DFT results

* CuPt (P4/mmm, tetragonal): MEAM (force field) (remark: doubtful: the cell and its end members may not have kept one structure) alloy formation energy referenced to the Fm3̄m phases of platinum and copper -173.0 meV atom⁻¹
* L12 CuPt₃: MEAM (force field) alloy formation energy referenced to the Fm3̄m phases of platinum and copper -139.2 meV atom⁻¹